Calculated properties

Compound	Symmetry	Method	Result
HfSnS$_3$	Pnma	r2SCAN+rVV10	average QTAIM atomic volume of Hf 12.2 Å3; average QTAIM atomic volume of Sn 24.3 Å3; average QTAIM atomic volume of S 27.3 Å3
NiCoFeO4	Imma	HSE06	maximum absolute local magnetic moment on Fe (atomic-sphere integration) 3.77 μ_B; maximum absolute local magnetic moment on Ni (atomic-sphere integration) 1.63 μ_B
Ti$_6$Au$_2$ON	Fm-3m	r²SCAN	density of states at the Fermi level with spin-orbit coupling 0.43 per eV per atom
C$_4$H$_8$N$_4$	P2$_1$/c	r2SCAN+rVV10	Pugh ratio (K/G) 1.93; longitudinal sound velocity 3.93 km/s; shear-wave speed c$_s$ 2.18 km/s; mean sound speed 2.43 km/s; T$_{Debye}$ 357 K; minimum lattice thermal conductivity 1.1 W/m-K